[DFT-r2SCAN] diamond cubic Si (Fd-3m), Ge on Si's site next to interstitial N, charge -1, C1 symmetry, local vibrational mode: the highest of 2, an asymmetric Si-N-Si stretch: harm. freq. = 1225 1/cm, harmonic frequency calculated in the 64-atom host supercell with one k-point = 1200 1/cm, harmonic frequency ω with nitrogen-15 substituted for the defect's nitrogen-14 atom = 1192 1/cm
[r²SCAN+rVV10] α-cristobalite SiO₂(101) at a coverage of 4.9 NH₂ nm⁻², band of the N-H stretch of weakly hydrogen-bonded NH bonded to two Si (one mode per cell) at the reacting site after the step N-H* + SiMe3(NMe2) → N-SiMe3* + HNMe2, supercell cross-section 1.6 nm² (remark: such values missed their lab check in r2SCAN+rVV10; one of several forms of this termination; the product may have lower forms): harm. freq. = 3402 1/cm, ν̃_harm with H replaced by ²H = 2487 1/cm